Simulation summary

Calculations on a W3HfC4(010) slab (No. 12) (6.2 Å film) with r2SCAN yield a mean distance to the closest neighbouring atom of 2.043 angstrom, a film thickness t from the outermost nuclear positions of 4.859 angstrom and a shortest interatomic distance d_min of 1.959 angstrom. With r2SCAN, we obtain for ZnNi6Hf (No. 187) a magnetic moment per atom of 0.11 μB per atom.